crystal  space group  functional  result
Y-123 (yttrium barium copper oxide)  -  r2SCAN meta-GGA  ε1 at 633 nm 2.0; imaginary part of the dielectric constant at a wavelength of 633 nm 3.5
NbMn2 intermetallic  Fd-3m  r2SCAN meta-GGA  shear elastic modulus 77.2 GPa; tensile modulus 185 GPa; Poisson's ratio ν 0.20; theoretical density 7.64 g/cm³; bulk modulus 103 GPa; universal elastic anisotropy (AU) 0.00